Calculated properties

trigonal MoZr$_2$ [P-3m1] was studied in HSE06, where its density of states within about 0.2 eV of the Fermi level equals 0.954 states/eV per atom. Within MACE-MPA-0+D3(BJ) (machine-learned potential), TiNBr [R-3m] (-1% uniaxial strain along [11-20]) is found to have an energy relative to the unstrained cell of 0.512 meV/atom and a uniaxial stress, positive in tension of -0.987 GPa. trigonal ordered Sn$_{0.25}$Si$_{0.75}$ [P-3m1] (+3% uniaxial strain along [0001]) was studied in r2SCAN (remark: without LO-TO splitting), where its top optical phonon equals 456 cm-1. orthorhombic ordered Mg$_{0.5}$Zn$_{0.5}$Se [Pmn2$_1$] was studied in PET-OMAD-S (machine-learned potential) (remark: doubtful: it relaxed to a cell whose proportions differ from the given one's by over 8%), where its shear modulus (Hill average) equals 17.18 GPa, its Young's modulus (Hill average) equals 45.45 GPa, its Poisson's ratio (Hill average) equals 0.323, its longitudinal speed of sound in a polycrystal equals 3.744 km/s, its transverse speed of sound in a polycrystal equals 1.916 km/s and its elastic Debye temperature equals 228.2 K. tetragonal BiAsO$_4$ [I4$_1$/a] was studied in PBEsol (remark: without LO-TO splitting), where its top optical phonon equals 779 cm-1. CrMo2Ru6Si3 [Immm] was studied in LDA, where its density of states within about 0.4 eV of the Fermi level equals 0.924 states/eV per atom, its spin polarisation near the Fermi level equals 15.84 % and its largest spin moment on one atom equals 2.018 μB. triclinic ZnCoI$_3$Br [P1] was studied in LDA (remark: doubtful: the gap is so narrow that the bands may be inverted), where its mean electron mass equals 3.68 m_e. rhombohedral AsOF [R-3m] was studied in PET-OMat-S (machine-learned potential), where its volume equals 13.5 Å³/atom. cubic ordered Zn$_{0.75}$Cd$_{0.25}$ [Pm-3m] was studied in HSE06 (remark: doubtful: it includes the strain energy of another functional's geometry), where its energy of formation equals 0.08 eV/atom. Within r2SCAN+D3(BJ), orthorhombic SiSSe [Cmmm] (remark: without LO-TO splitting) is found to have a top optical phonon of 600 cm-1. Within optB86b-vdW, HfZrLiAg [P4mm] is found to have a volume of 19.3 Å³/atom. monoclinic TiW$_2$C$_2$Si [Cm] was studied in r2SCAN+D3(BJ), where its energy of formation equals -0.03 eV/atom. monoclinic Al1 Ga1 In2 P4 [#8] was studied in HSE06, where its mean distance from P to its 4 nearest neighbours equals 2.462 Å. monoclinic AgY$_2$F$_8$ [C2/m] was studied in HSE06, where its density of states within about 0.4 eV of the Fermi level equals 0.215 states/eV per atom. orthorhombic In$_4$SrBaS$_4$Se$_4$ [C222] (at 4 GPa) was studied in r2SCAN (remark: without LO-TO splitting), where its top optical phonon equals 366 cm-1. rhombohedral Al$_3$B$_4$N$_7$ [R3m] (at 10 GPa) was studied in HSE06, where its calculated band gap equals 4.36 eV.